Simulation summary

crystal, case, theory, remark, result
breakup of adsorbed SiOC(CF3)(CHC(CF3)(O)) into surface-bound hfac and one Si adatom on the rhodium (100) surface, hfac: hexafluoroacetylacetonate, rev-vdW-DF2, not checked against measurements, reaction energy (each species adsorbed separately) -0.38 eV
bare W(100), "one impact of a neutral 25 eV He atom, incident along the normal, on a line that passes 1.21 Å from W at the top and 1.58 Å from W at the top, slab at 0 K, depths below the host's highest atom, negative above it", r2SCAN molecular dynamics, "one trajectory, not a mean", kinetic energy of the projectile (at 0.4 fs) 24.95 eV; kinetic energy of the projectile (at 2.3 fs) 24.81 eV; kinetic energy of the projectile (at 4.1 fs) 24.44 eV; kinetic energy of the projectile (at 6 fs) 23.37 eV; kinetic energy of the projectile (at 8 fs) 19.06 eV; kinetic energy of the projectile (at 10.3 fs) 15.04 eV
zircon-type hafnium orthosilicate, "lanthanum-hydrogen pair (La_Hf–H_i), charge +1, spin 1/2, about C1 symmetry, nucleus: O with 1 Si at 1.60 Å, 1 Hf at 2.12 Å and 1 La at 2.40 Å, 2.41 Å from the atom with the most spin", DD-PBE0 on HSE06 geometries, the defect's images may have set the spin's place, isotropic ¹⁷O hyperfine coupling a -5.75 MHz; axial ¹⁷O hyperfine coupling b (A∥ = a + 2b) -14.2 MHz; quadrupole coupling eQVzz/h of ¹⁷O 3.42 MHz; net spin on the atom (in its Voronoi cell) 0.077 electrons
the gas-phase dissociative electron attachment e⁻ + InCl2(hfac) → InCl2 + hfac⁻, hfac: hexafluoroacetylacetonato, B2GP-PLYP-D3(BJ)//ωB97X-D3(BJ), not checked against measurements, thermochemical threshold energy at 0 K -0.21 eV